{"formula": "zircon-type ZrSiO4", "case": "missing Zr atom (V_Zr), charge -1, spin 1/2, about C1 symmetry, nucleus: O with 1 Si at 1.70 Å and 1 Zr at 2.38 Å, with the most spin", "xc": "HSE06 hybrid DFT", "remark": "this charge is never the stable one; the state is in doubt", "oxygen-17 hyperfine interaction tensor eigenvalue closest to zero [MHz]": 88.6, "¹⁷O HFC principal value A_ii (second largest in magnitude) [MHz]": 92.0, "¹⁷O HFC principal value A_ii (greatest in magnitude) [MHz]": -302, "core spin-polarisation contribution to A_iso(¹⁷O) [MHz]": 110}
{"formula": "quartz (SiO2)", "sg": "P3221", "case": "Tc atom occupying a Si lattice site (Tc_Si), charge 0, spin 1/2, about C2 symmetry, nucleus: O with 2 Si at 1.61 to 1.62 Å, 3.44 Å from the atom with the most spin, mean of 2 alike", "xc": "HSE06 hybrid DFT", "remark": "the ground state is unsure", "oxygen-17 hyperfine interaction tensor eigenvalue closest to zero [MHz]": 0.04, "¹⁷O HFC principal value A_ii (second largest in magnitude) [MHz]": -0.10, "¹⁷O HFC principal value A_ii (greatest in magnitude) [MHz]": -0.84, "core spin-polarisation contribution to A_iso(¹⁷O) [MHz]": 0.04}
{"formula": "α-Al2O3", "sg": "R-3c", "case": "vacancy-Ca pair (V_Al–Ca_Al), charge -3, spin 1/2, about C1 symmetry, nucleus: O with 4 Al at 1.87 to 2.05 Å, 2.74 Å from the atom with the most spin", "xc": "HSE06 hybrid DFT", "oxygen-17 hyperfine interaction tensor eigenvalue closest to zero [MHz]": -0.62, "¹⁷O HFC principal value A_ii (second largest in magnitude) [MHz]": -0.69, "¹⁷O HFC principal value A_ii (greatest in magnitude) [MHz]": -17.3, "core spin-polarisation contribution to A_iso(¹⁷O) [MHz]": 4.39}
{"formula": "rutile TiO2", "sg": "P42/mnm", "case": "Pd on Ti's site, charge +1, spin 1/2, about C1 symmetry, nucleus: O with 3 Ti at 1.92 to 2.05 Å, 2.76 Å from the atom with the most spin, mean of 2 alike", "xc": "HSE06 hybrid DFT", "remark": "a lower, rearranged state exists", "oxygen-17 hyperfine interaction tensor eigenvalue closest to zero [MHz]": 0.57, "¹⁷O HFC principal value A_ii (second largest in magnitude) [MHz]": 0.66, "¹⁷O HFC principal value A_ii (greatest in magnitude) [MHz]": -9.92, "core spin-polarisation contribution to A_iso(¹⁷O) [MHz]": 2.81}
{"formula": "beta-Ga2O3", "case": "Mg-Be pair (Mg_Ga–Be_Ga), charge -1, spin 1/2, on the Ga site with 4 O at a mean 1.84 Å and the Ga site with 6 O at a mean 2.00 Å, about C1 symmetry, nucleus: O with 1 Be at 1.66 Å and 2 Ga at 1.93 Å, 2.63 Å from the atom with the most spin", "xc": "HSE06 hybrid DFT", "oxygen-17 hyperfine interaction tensor eigenvalue closest to zero [MHz]": 2.40, "¹⁷O HFC principal value A_ii (second largest in magnitude) [MHz]": 2.56, "¹⁷O HFC principal value A_ii (greatest in magnitude) [MHz]": -21.3, "core spin-polarisation contribution to A_iso(¹⁷O) [MHz]": 6.51}
{"formula": "m-ZrO2", "case": "Ir atom occupying a Zr lattice site (Ir_Zr), charge +2, spin 3/2, about C1 symmetry, nucleus: O with 1 Ir at 1.98 Å and 3 Zr at 2.23 to 2.42 Å, 1.98 Å from the atom with the most spin", "xc": "HSE06 hybrid DFT", "oxygen-17 hyperfine interaction tensor eigenvalue closest to zero [MHz]": 4.40, "¹⁷O HFC principal value A_ii (second largest in magnitude) [MHz]": -4.66, "¹⁷O HFC principal value A_ii (greatest in magnitude) [MHz]": -13.1, "core spin-polarisation contribution to A_iso(¹⁷O) [MHz]": 5.77}
{"formula": "HfSiO4", "sg": "I41/amd", "case": "F on O's site next to a vacancy of O, charge 0, spin 1/2, about Cs symmetry, nucleus: O with 1 Si at 1.63 Å and 2 Hf at 2.13 to 2.24 Å, 2.97 Å from the atom with the most spin", "xc": "HSE06 hybrid DFT", "remark": "this charge is never the stable one", "oxygen-17 hyperfine interaction tensor eigenvalue closest to zero [MHz]": -5.62, "¹⁷O HFC principal value A_ii (second largest in magnitude) [MHz]": -5.70, "¹⁷O HFC principal value A_ii (greatest in magnitude) [MHz]": -9.40, "core spin-polarisation contribution to A_iso(¹⁷O) [MHz]": 0.66}
{"formula": "monoclinic HfO2", "case": "Zr-C pair (Zr_Hf–C_O), charge +1, spin 1/2, on the O site with 3 Hf at a mean 2.08 Å, about C1 symmetry, nucleus: O with 1 C at 1.45 Å, 2 Hf at 2.21 Å and 1 Zr at 2.22 Å, 1.45 Å from the atom with the most spin", "xc": "HSE06 hybrid DFT", "oxygen-17 hyperfine interaction tensor eigenvalue closest to zero [MHz]": -0.07, "¹⁷O HFC principal value A_ii (second largest in magnitude) [MHz]": 1.72, "¹⁷O HFC principal value A_ii (greatest in magnitude) [MHz]": -35.2, "core spin-polarisation contribution to A_iso(¹⁷O) [MHz]": 8.61}
{"formula": "HfZrO4", "sg": "Pc", "case": "La on Hf's site next to Sc on Hf's site, polar orthorhombic phase, Hf and Zr in alternate (001) planes, charge -1, spin 1/2, about C1 symmetry, nucleus: O with 1 O at 2.08 Å, 1 Zr at 2.09 Å, 1 Sc at 2.10 Å and 1 La at 2.31 Å, with the most spin", "xc": "HSE06 hybrid DFT", "remark": "this charge is never the stable one", "oxygen-17 hyperfine interaction tensor eigenvalue closest to zero [MHz]": 21.5, "¹⁷O HFC principal value A_ii (second largest in magnitude) [MHz]": 22.5, "¹⁷O HFC principal value A_ii (greatest in magnitude) [MHz]": -238, "core spin-polarisation contribution to A_iso(¹⁷O) [MHz]": 74.7}
{"formula": "bixbyite In2O3", "case": "Zr-Zn pair (Zr_In–Zn_In), charge +1, spin 1/2, on the In site with 6 O at a mean 2.19 Å and the In site with 6 O at a mean 2.19 Å, about C1 symmetry, nucleus: O with 1 Zn at 2.05 Å and 3 In at 2.19 to 2.24 Å, 2.86 Å from the atom with the most spin", "xc": "HSE06 hybrid DFT", "oxygen-17 hyperfine interaction tensor eigenvalue closest to zero [MHz]": 3.18, "¹⁷O HFC principal value A_ii (second largest in magnitude) [MHz]": 3.47, "¹⁷O HFC principal value A_ii (greatest in magnitude) [MHz]": -19.0, "core spin-polarisation contribution to A_iso(¹⁷O) [MHz]": 6.21}
{"formula": "cubic Y2O3", "sg": "Ia-3", "case": "Hf on Y's site next to Zr on Y's site, charge +1, spin 1/2, on the Y site with 6 O at a mean 2.28 Å and the Y site with 6 O at a mean 2.28 Å, about C1 symmetry, nucleus: O with 1 Zr at 2.26 Å and 3 Y at 2.28 to 2.36 Å, 2.26 Å from the atom with the most spin", "xc": "HSE06 hybrid DFT", "oxygen-17 hyperfine interaction tensor eigenvalue closest to zero [MHz]": -11.5, "¹⁷O HFC principal value A_ii (second largest in magnitude) [MHz]": -11.6, "¹⁷O HFC principal value A_ii (greatest in magnitude) [MHz]": -16.0, "core spin-polarisation contribution to A_iso(¹⁷O) [MHz]": 0.73}
{"formula": "A-La2O3", "case": "Ge-Ge pair (Ge_La–Ge_La), charge -1, spin 1/2, about C1 symmetry, nucleus: O with 1 Ge at 1.82 Å and 3 La at 2.55 to 2.63 Å, 1.82 Å from the atom with the most spin", "xc": "HSE06 hybrid DFT", "remark": "this charge is never the stable one", "oxygen-17 hyperfine interaction tensor eigenvalue closest to zero [MHz]": -29.8, "¹⁷O HFC principal value A_ii (second largest in magnitude) [MHz]": -29.9, "¹⁷O HFC principal value A_ii (greatest in magnitude) [MHz]": -75.9, "core spin-polarisation contribution to A_iso(¹⁷O) [MHz]": 12.1}